Simulation summary

* amorphous InGaZnO4, O atom (neighbours Zn at 1.92 Å (which has 4 O), In at 2.09 Å (5 O), In at 2.13 Å (5 O); 2.6 Å from the defect) at an O vacancy (charge +1; the missing O was bonded to 2 In, 1 Ga and 1 Zn; nearest metals In at 1.8 Å, In at 2.1 Å, Ga at 2.1 Å, Zn at 2.7 Å and In at 3.1 Å): LAK on r2SCAN geometries (remark: not checked against measurements; a learned potential made the glass) ¹⁷O a_iso -81.0 MHz, ¹⁷O hyperfine coupling A_xx (smallest-magnitude principal value) -72.0 MHz, ¹⁷O hyperfine tensor eigenvalue of second-largest magnitude -72.0 MHz, ¹⁷O hyperfine tensor eigenvalue of greatest magnitude -100 MHz